Within rev-vdW-DF2, the band of the O-H stretch of weakly hydrogen-bonded OH bonded to Si (the higher in wavenumber of 2 such; 2 modes per cell) at the reacting site before the step Mo(CO)6 → Mo(CO)5* + CO on α-cristobalite SiO2(101) slab bearing 4.9 single silanols (≡Si-OH) per square nanometer of surface (1.6 nm² per periodic cell) (remark: such values missed their lab check in r2SCAN+rVV10) is found to have an intensity-weighted harmonic frequency ΣI_iω_i/ΣI_i of 3621 cm⁻¹.